DFT results

| Formula | Space group | Case | Method | Remark | Energy of formation [eV] |
|---|---|---|---|---|---|
| ZnY4Se3 | I4/mmm | neutral Se monovacancy (V_Se) (site 1 of 2), pure-element reservoirs, 32-atom supercell | SCAN+rVV10 | doubtful: it includes the strain energy of another functional's geometry | 4.73 |